According to BEEF-vdW, CrPt5 (Pm) has a magnetic moment of 0.00 μB per atom.